At the HSE06-D3(BJ)//r2SCAN+rVV10 level, the ligand transfer Cl* + H(Me2amd) → Me2amd* + HCl (Me2amd = N,N'-dimethylacetamidinate), which hands Me2amd to a top Hf atom (originally bonded to 4 O and 3 Cl) on m-HfO2(-111) chlorinated to 9.2 Cl per nm² (1.31 nm^2 surface supercell) (remark: not checked against measurements; a far lower form of the product probably exists; a surface atom is also pulled from its site; includes the strain of a crowded layer; the product has a lower form) shows a reaction energy (from the separated reactants to the separated products) of 1.58 eV. According to ωB97M-V/C-PCM//B3LYP-D4 with no outer waters and a literature proton hydration energy, the aqueous-phase conversion of [Sc(C2H6O7P2)(H2O)5]⁺ to [Sc(C2H5O7P2)(H2O)4] with release of H2O and H⁺ (ligand, in any protonation state: 1-hydroxyethane-1,1-diphosphonate) (remark: the same calculation in ωB97M-V/SMD missed its lab check) has a pKa at 25 °C of -0.8.